Computed values

formula & system & method & remark & trap energy above the o-HfO2 valence band maximum, 0/-1 transition [eV] & trap energy above the o-HfO2 valence band maximum, -1/-2 transition [eV] \\
\hline
interstitial O near the interface of orthorhombic HfO2(100) on amorphous SiO2 & 5.6 Å into the orthorhombic HfO2 from interface 2, bonded to 3 Hf + 1 O at charge 0, bonded to 3 Hf at charge -2 & DFT-r2SCAN & one site in one model; a metastable level in HSE06; the same calculation in HSE06 missed its lab check & 1.87 & 1.16 \\